Computed values

Crystal	Symmetry	Case	Functional	Remark	Result
Sn2PbSi	I-42d	-	optB88-vdW	-	D(E) averaged from about 0.2 eV below to about 0.2 eV above EF 0.086 states/eV per atom
MgAuZn2Se4	I-42m	biaxially strained by +2.4% in the (001) plane	DFT-PBEsol	-	D(E) averaged from about 0.2 eV below to about 0.2 eV above EF 0.651 states/eV per atom; ΔE vs. the undeformed cell 3.758 meV atom⁻¹; half-trace of the in-plane stress tensor (compression negative) 0.976 GPa
GeSiCSn	P3m1	at 15 GPa	DFT-PBEsol	-	D(E) averaged from about 0.2 eV below to about 0.2 eV above EF 0.073 states/eV per atom
MgLaRhGe2	I-4m2	-	DFT (r2SCAN)	-	D(E) averaged from about 0.2 eV below to about 0.2 eV above EF 0.393 states/eV per atom; direction-averaged Drude plasma frequency 3.322 eV; ωp (basal plane) 3.393 eV; directionally averaged resistivity–mean free path product 22.45 10⁻¹⁶ Ω m²; ρλ figure of merit for basal-plane transport 22.62 10⁻¹⁶ Ω m²; c-axis resistivity–mean free path product 22.12 10⁻¹⁶ Ω m²
Cu2CdPbS2Se2	Fmm2	-	DFT-PBEsol	-	D(E) averaged from about 0.2 eV below to about 0.2 eV above EF 0.269 states/eV per atom; arithmetic mean of the Voigt and Reuss shear moduli 18.72 GPa; Hill-averaged Young's modulus 51.11 GPa; νH 0.365; polycrystalline longitudinal sound velocity 3.829 km s⁻¹; transverse wave speed cT in a polycrystalline solid 1.765 km s⁻¹
Cu2SiTe3	Imm2	-	OFR2	-	D(E) averaged from about 0.2 eV below to about 0.2 eV above EF 0.136 states/eV per atom
Au2Cu2SnSb	I4mm	-	SOGGA11	-	D(E) averaged from about 0.2 eV below to about 0.2 eV above EF 0.334 states/eV per atom
TiNbIr6	P4/mmm	-	DFT (LDA)	-	D(E) averaged from about 0.2 eV below to about 0.2 eV above EF 0.531 states/eV per atom
Mg3TiAg4	P4/mmm	-	SOGGA	-	D(E) averaged from about 0.2 eV below to about 0.2 eV above EF 0.603 states/eV per atom
RuRh2Al3	P4/mmm	-	MS-PBEl	-	D(E) averaged from about 0.2 eV below to about 0.2 eV above EF 0.256 states/eV per atom
LaZnGe	P6/mmm	-	MS2	-	D(E) averaged from about 0.2 eV below to about 0.2 eV above EF 0.653 states/eV per atom
Zr3C2	C2/m	at the lattice parameters of Ti3C2	hybrid DFT (HSE06)	-	D(E) averaged from about 0.2 eV below to about 0.2 eV above EF 0.304 states/eV per atom
ZrAuIn	Cmcm	-	DFT (r2SCAN)	-	D(E) averaged from about 0.2 eV below to about 0.2 eV above EF 0.413 states/eV per atom; ΔE (vs. F-43m phase) 125.8 meV atom⁻¹
Mg2AuCu	P4/mmm	-	mBEEF	-	D(E) averaged from about 0.2 eV below to about 0.2 eV above EF 0.270 states/eV per atom; mean Fermi velocity ⟨vF⟩ 11.88 10⁵ m/s
Zr2CuAs4	P-4m2	biaxially strained by -1.5% in the (001) plane	hybrid DFT (HSE06)	-	D(E) averaged from about 0.2 eV below to about 0.2 eV above EF 0.160 states/eV per atom; ΔE vs. the undeformed cell 5.434 meV atom⁻¹; half-trace of the in-plane stress tensor (compression negative) -3.359 GPa
Pt3Pd5	R-3m	-	HISS	-	D(E) averaged from about 0.2 eV below to about 0.2 eV above EF 1.246 states/eV per atom
Ta4Cr3	P6/mmm	+3.6% uniaxial strain along [0001], other dimensions held	DFT (LDA)	-	D(E) averaged from about 0.2 eV below to about 0.2 eV above EF 0.851 states/eV per atom
WRu2Ir	P4/mmm	-	hybrid DFT (HSE06)	-	D(E) averaged from about 0.2 eV below to about 0.2 eV above EF 0.468 states/eV per atom; mean Fermi velocity ⟨vF⟩ 5.918 10⁵ m/s
TiHfGaAl	Pmmm	at the lattice parameters of TiNbGaAl	WC	-	D(E) averaged from about 0.2 eV below to about 0.2 eV above EF 0.675 states/eV per atom; mean Fermi velocity ⟨vF⟩ 4.654 10⁵ m/s
TaNbMn	Imma	-	DFT (r2SCAN)	-	D(E) averaged from about 0.2 eV below to about 0.2 eV above EF 0.726 states/eV per atom; spin polarisation near the Fermi level 46.86 %; highest spin moment of any atom 2.249 μB
Cr4N	Cmmm	at 5 gigapascals	mBEEF	-	D(E) averaged from about 0.2 eV below to about 0.2 eV above EF 1.113 states/eV per atom
TiV2Ru	F-43m	at 6 gigapascals	hybrid DFT (HSE06)	-	D(E) averaged from about 0.2 eV below to about 0.2 eV above EF 0.920 states/eV per atom; mean Fermi velocity ⟨vF⟩ 4.572 10⁵ m/s
VNbMo4	P-3m1	-	HSEsol	doubtful	D(E) averaged from about 0.2 eV below to about 0.2 eV above EF 0.444 states/eV per atom
PtNi5	P-6m2	-	HSEsol	-	D(E) averaged from about 0.2 eV below to about 0.2 eV above EF 0.436 states/eV per atom; spin polarisation near the Fermi level -42.35 %; highest spin moment of any atom 1.249 μB
Ti4Mo3Ir	Pmmm	-	DFT (LDA)	-	D(E) averaged from about 0.2 eV below to about 0.2 eV above EF 1.132 states/eV per atom
InSn	P4/mmm	-	PBEsol+D3(BJ)-ATM	-	D(E) averaged from about 0.2 eV below to about 0.2 eV above EF 0.487 states/eV per atom; mean Fermi velocity ⟨vF⟩ 12.01 10⁵ m/s
NiSn2	Fm-3m	-	DFT-PBEsol	doubtful	D(E) averaged from about 0.2 eV below to about 0.2 eV above EF 0.402 states/eV per atom; mean Fermi velocity ⟨vF⟩ 8.447 10⁵ m/s
ScLaZnIn	F-43m	-	hybrid DFT (HSE06)	-	D(E) averaged from about 0.2 eV below to about 0.2 eV above EF 0.570 states/eV per atom; mean Fermi velocity ⟨vF⟩ 4.381 10⁵ m/s
Zr4PdAu	I422	at the lattice parameters of Zr4PdCu	DFT (r2SCAN)	-	D(E) averaged from about 0.2 eV below to about 0.2 eV above EF 0.903 states/eV per atom
KNaCdSn	F-43m	-	optB88-vdW	-	D(E) averaged from about 0.2 eV below to about 0.2 eV above EF 0.162 states/eV per atom; mean Fermi velocity ⟨vF⟩ 5.359 10⁵ m/s
VFeIrPt	Pmmm	-	PBEsol+SOC	doubtful	D(E) averaged from about 0.2 eV below to about 0.2 eV above EF 0.733 states/eV per atom; highest spin moment of any atom 2.268 μB; maximum on-site orbital magnetic moment (absolute value) 0.061 μB
CaPtAl	P4/nmm	-	r2SCAN+SOC	-	D(E) averaged from about 0.2 eV below to about 0.2 eV above EF 0.492 states/eV per atom